DFT-PBEsol gives a two-dimensional structure of MoTe$_{2}$ an ionization energy of 4.91 eV.

WC predicts that tetragonal In$_{2}$AlSb$_{3}$(100) surface [I$\bar{4}$m2, #119] (slab thickness = 9.1 Å) has an ionization energy of 4.53 eV.

revPBE gives trigonal ordered Cd$_{0.5}$Zn$_{0.5}$S$_{0.5}$Se$_{0.5}$(11$\bar{2}$0) surface [P3m1, #156] (slab thickness = 4.1 Å) an ionization energy of 6.04 eV.

DFT (r2SCAN) gives the (10-10) surface of wurtzite CdSe [P63mc] (15.2 Å film) an ionization energy of 5.96 eV. In the lab, CdSe (wurtzite, P63mc) shows an ionisation energy of 6.5 eV.